Computed values

formula & space group & method & result & experiment \\
\hline
Li7SrCo10Al12 & Amm2 & r2SCAN meta-GGA & ρ$_{calc}$ 3.87 g cm⁻³; energy relative to competing phases 58 meV atom⁻¹; atomisation energy per atom 3.78 eV/atom; DOS at E$_{F}$ 0.35 per eV per atom & - \\
monoclinic Ag4 O24 Sr15 & P2 & r2SCAN meta-GGA & ρ$_{calc}$ 5.40 g cm⁻³; energy relative to competing phases 82 meV atom⁻¹; atomisation energy per atom 4.59 eV/atom & - \\
calcite-type magnesium carbonate & - & r2SCAN+rVV10 & ρ$_{calc}$ 3.05 g cm⁻³; energy relative to competing phases -178 meV atom⁻¹; atomisation energy per atom 5.87 eV/atom & density = 2.958 g/cm³ (magnesite), cohesive energy = 2725 kJ/mol, or 5.649 eV per atom (standard enthalpy of atomisation) \\
tetragonal N1 Ta1 V1 & P4/nmm & r2SCAN meta-GGA & ρ$_{calc}$ 11.81 g cm⁻³; energy relative to competing phases 62 meV atom⁻¹; atomisation energy per atom 6.81 eV/atom; DOS at E$_{F}$ 0.42 per eV per atom & - \\
PbHfO3 & R3c & r2SCAN meta-GGA & ρ$_{calc}$ 10.11 g cm⁻³; energy relative to competing phases 18 meV atom⁻¹; atomisation energy per atom 6.30 eV/atom & - \\
tetragonal ordered Ba$_{0.5}$Sr$_{0.5}$Zr$_{0.5}$Ti$_{0.5}$N$_{2}$ & P4mm & r2SCAN meta-GGA & ρ$_{calc}$ 5.30 g cm⁻³; energy relative to competing phases 34 meV atom⁻¹ & - \\
orthorhombic Rh1 Th1 & Cmcm & r2SCAN meta-GGA & ρ$_{calc}$ 11.99 g cm⁻³; energy relative to competing phases -131 meV atom⁻¹; atomisation energy per atom 6.69 eV/atom; DOS at E$_{F}$ 0.58 per eV per atom & - \\
cubic B3 N6 Na1 Sr4 & Im-3m & GGA-PBEsol & ρ$_{calc}$ 3.88 g cm⁻³; energy relative to competing phases -49 meV atom⁻¹ & density = 3.754 g/cm³ (cubic, calculated from X-ray cell) \\
rhombohedral Au1 Co2 Ge4 & R-3m & r2SCAN meta-GGA & ρ$_{calc}$ 9.35 g cm⁻³; energy relative to competing phases 47 meV atom⁻¹; atomisation energy per atom 4.07 eV/atom; DOS at E$_{F}$ 0.42 per eV per atom & - \\
Gd2Mn2O7 & P21 & r2SCAN meta-GGA & ρ$_{calc}$ 7.23 g cm⁻³; energy relative to competing phases 23 meV atom⁻¹; atomisation energy per atom 5.97 eV/atom & - \\
tetragonal Cu8 Lu7 Ni1 Pt16 & I4/mmm & r2SCAN meta-GGA & ρ$_{calc}$ 16.21 g cm⁻³; atomisation energy per atom 5.74 eV/atom; DOS at E$_{F}$ 0.20 per eV per atom & - \\
tetragonal Ge2 Re2 W5 & I4/mmm & r2SCAN meta-GGA & ρ$_{calc}$ 17.33 g cm⁻³; atomisation energy per atom 6.90 eV/atom; DOS at E$_{F}$ 0.326 per eV per atom & - \\
Ba2Sr(O2)3 & C2/m & r2SCAN meta-GGA & ρ$_{calc}$ 5.39 g cm⁻³; energy relative to competing phases 12 meV atom⁻¹; atomisation energy per atom 4.63 eV/atom & - \\
orthorhombic S4 Si1 V2 & Pnma & r2SCAN+rVV10 & ρ$_{calc}$ 3.36 g cm⁻³; energy relative to competing phases -10 meV atom⁻¹; atomisation energy per atom 4.96 eV/atom & - \\
monoclinic As1 B3 O6 & C2 & r2SCAN+rVV10 & ρ$_{calc}$ 3.25 g cm⁻³; energy relative to competing phases 11 meV atom⁻¹; atomisation energy per atom 6.16 eV/atom & - \\
monoclinic ordered Li$_{4}$GeTe$_{0.5}$Se$_{3.5}$ & P2$_{1}$/m & r2SCAN+rVV10 & ρ$_{calc}$ 3.68 g cm⁻³; energy relative to competing phases 19 meV atom⁻¹; atomisation energy per atom 3.40 eV/atom & - \\